Simulation summary

## tetragonal LaOBr(001) with a matlockite-type PbBrF(001) overlayer
r2SCAN+rVV10 results
ideal work of separation (W_sep): 0.443 J/m2
closest atomic contact across the interface: 3.41 Å
dipole-induced potential shift at the interface: 0.0212 eV

## cubic C(111) with an α-Ga(001) overlayer
r2SCAN+rVV10 results
closest atomic contact across the interface: 2.01 Å

## B1 MgO(100) with a B2 PrCd(100) overlayer
r2SCAN+rVV10 results
remark: this method failed a lab check: work of separation
ideal work of separation (W_sep): 0.634 J/m2

## CoFeMn2Ni2 (P4mm), double counting: fixed, kelvin: 600
r2SCAN+DMFT at 600 K with a fixed double counting, paramagnetic results
calculated paramagnetic-phase band gap from dynamical mean-field theory: 0.0 eV
largest long-lived local moment along one axis in paramagnetic DMFT: 3.53 μ_B
maximum DMFT instantaneous local moment √⟨m_z²⟩: 3.70 μ_B

## SiO2(101) [P43212] with a B1 KF(100) overlayer, fit 2
r2SCAN+rVV10 results
closest atomic contact across the interface: 1.60 Å

## film of monoclinic SrBi2O4(100) on tetragonal CuInSe2(101)
r2SCAN+rVV10 with HSE06 band edges results
band offset VBM(SrBi2O4) − VBM(CuInSe2): -1.16 eV
band offset CBM(SrBi2O4) − CBM(CuInSe2): 1.63 eV

## β-Li3Sb(110) with a H-phase Ti2AlN(0001) overlayer, fit 4
r2SCAN+rVV10 results
closest atomic contact across the interface: 2.71 Å
dipole-induced potential shift at the interface: 1.52 eV

## film of cubic SrO(100) on trigonal Cs2PtC2(10-10)
r2SCAN+rVV10 with HSE06 band edges results
band offset VBM(SrO) − VBM(Cs2PtC2): -2.25 eV
band offset CBM(SrO) − CBM(Cs2PtC2): 1.01 eV

## BHf2Sb(10-12) (P63/mmc)
r2SCAN results
E_vac − EF: 3.54 eV

## interface of InxGa1−xAs (x = 0.875) with Al0.625Ga0.375As0.5625Sb0.4375 grown on In0.375Al0.625As(001)
HSE06+SOC results
band offset CBM(Al0.625Ga0.375As0.5625Sb0.4375) − CBM(In0.875Ga0.125As): 1.14 eV
band offset VBM(In0.875Ga0.125As) − VBM(Al0.625Ga0.375As0.5625Sb0.4375): 0.0108 eV
calculated band gap of In0.875Ga0.125As: 0.376 eV
calculated band gap of Al0.625Ga0.375As0.5625Sb0.4375: 1.52 eV

## Ge2Ni9Si (P-3m1)
r2SCAN results
mass density: 8.98 g cm⁻³
formation energy ΔEcp relative to the most competing phases: 3 meV/atom
cohesive energy (E_coh): 4.83 eV atom⁻¹
D(EF): 0.52 per eV per atom

## tetragonal ZnP2(001) with a rhombohedral CaPdF6(10-11) overlayer
r2SCAN+rVV10 results
ideal work of separation (W_sep): 1.51 J/m2
closest atomic contact across the interface: 1.59 Å
dipole-induced potential shift at the interface: 1.67 eV

## CaCdHf2O6 (R-3), partner: Ru(0001)
r2SCAN with HSE06's edges results
n-type Schottky barrier height with Ru(0001) (r2SCAN with HSE06 band edges): 3.04 eV
ΦBp at the Ru(0001) contact (r2SCAN, HSE06 band edges): 2.14 eV

## trirutile MgSb2O6(100) with an orthorhombic SrSi6N8(100) overlayer
r2SCAN+rVV10 results
ideal work of separation (W_sep): 3.65 J/m2
closest atomic contact across the interface: 1.65 Å
dipole-induced potential shift at the interface: -0.486 eV

## Hg4O16Sn3Tl2Zn3(101) (P2)
r2SCAN results
surface energy per unit area: 1.01 J/m2

## film of cubic CdS(110) on tetragonal BaTiO3(110), fit 2
r2SCAN+rVV10 with HSE06 band edges results
band offset VBM(CdS) − VBM(BaTiO3): 1.28 eV
band offset CBM(CdS) − CBM(BaTiO3): 0.103 eV